Computed values

Crystal, Case, Functional, Remark, Result
clean TiN(100), "ordered monolayer of the alcohol C18H38O (R-OH → RO* + ½ H2, R = octadecyl), packing density 3.74 molecules/nm², 1 per supercell", rev-vdW-DF2, not checked against measurements, "ΔE_rxn per molecule (vs uncoated surface + gas, negative if favourable) -2.74 eV; area-normalized reaction energy with respect to the uncoated substrate and the vapor (negative values favorable) -10.3 eV/nm²; bare-surface work function Φ0 3.20 eV"
amorphous Ga-Zn oxide (Ga:Zn = 1:1), "O atom (bonded to 1 Ga and 2 Zn; 3.57 Å from the defect) at an O vacancy (charge +2; the missing O was bonded to 3 Ga; nearest metals Ga at 1.8 Å, Ga at 1.8 Å, Ga at 2.3 Å, Zn at 3.3 Å and Zn at 3.4 Å)", r2SCAN, "not checked against measurements; a learned potential made the glass; includes a lasting rearrangement of the glass; without the cell's charged background, about 0.2 eV higher per unit of positive charge; with the core hole its sign may differ", "O 1s XPS binding energy shift (initial-state approximation) referenced to the mean of all O sites in the defect-free film -0.56 eV; O 1s binding energy shift in the initial-state approximation, relative to the same atom without the defect 0.03 eV"
reaction RuH2(PF3)4* → RuH2(PF3)3* + PF3* on Al-terminated RuAl(100) precovered with 4.3 C2H5 per nm², surface cell area 1.61 nm², r2SCAN+rVV10//rev-vdW-DF2, "the same calculation in rev-vdW-DF2 missed its lab check on clean surfaces' barriers; the barrier may be too high, as the path starts above the reactants' lowest state; the clean surface's value is doubtful", "transition-state destabilization relative to the clean surface, both energies referenced to the gas (positive = less stable) 1.21 eV"
normal-density amorphous SiO2 prepared by bond switching with a single Co interstitial, "charge +3, Fermi level at the gap centre, ⟨lowest-energy site⟩ averaged over the simulation cells", PBEsol on r2SCAN geometries, not checked against measurements; the glass is a bond-switching model; charge or spin leaves the guest in some cells, solution energy referenced to bulk Co 9.14 eV; solution energy (atomic Co reference) 3.32 eV